Computed values

Within PBEsol, Au2Ca2PSb (#156) (pressure: 3 GPa) is found to have a volume of 21.1 Å³ per atom.
Within MS1, NiIn2 (Fm-3m) is found to have a volume of 19.4 Å³ per atom.
Within HSE06, In5NAs4 (#160) is found to have a volume of 25.7 Å³ per atom.
Within LDA, sodium lithium hydride (NaLiH2) (#123) is found to have a volume of 10.5 Å³ per atom.